Calculated properties

Crystal & Space group & Case & Theory & Remark & Result \\
\hline
SrPb₃TiVO₈ & Amm2 & - & r²SCAN-L & doubtful: it includes the strain energy of another functional's geometry & energy of mixing from SrPb3V2O8 and SrPb3Ti2O8 in the Amm2 structure 3.062 meV/atom \\
RuCu₈Al₃ & P3m1 & Au substituting for Cu (site 1 of 8), Au doping level: 12.5% & GGA-PBEsol & - & density of states within about 0.4 eV of the Fermi level 0.405 states/eV per atom \\
Cs2PbCd2Se4 & C2/m & - & HSE & - & hole mass (harmonic mean over directions) 1.107 m_e \\
PaO₂ (110) surface & Fm-3m & 7.6 Å thick film & HISS & doubtful: it includes the strain energy of another functional's geometry & surface energy 1.38 J/m² \\
NaAuTe & P6₃/mmc & Zn substituting for Au, sublattice concentration 1/8 & GGA-PBEsol & doubtful & substitution energy 0.43 eV \\
TaRh₂Al (110) surface & P4/mmm & 6.1 Å thick film & HSE03 & - & work function 4.65 eV \\
Pt3B & P6322 & P substituting for B, 1 in 6 & HSE & doubtful: it includes the strain energy of another functional's geometry & substitution energy 0.07 eV \\
ordered InP₀.₈Sb₀.₂ (010) surface & Cm & 6.4 Å thick film & r²SCAN & - & surface energy 0.66 J/m² \\
Y₃RhNi (010) surface & P2₁/m & 7.9 Å thick film & r²SCAN+rVV10 & - & surface energy 1.38 J/m² \\
CaCuZnAl (11-20) surface & R3m & 6.4 Å thick film & GGA-PBEsol & - & work function 4.02 eV \\
Nb₆CuAs₂ & P-62m & - & AM05 & - & volume 16.3 Å³ per atom \\
Ta₃Mo₅ & Im-3m & - & HSE & - & density of states within about 0.4 eV of the Fermi level 0.475 states/eV per atom \\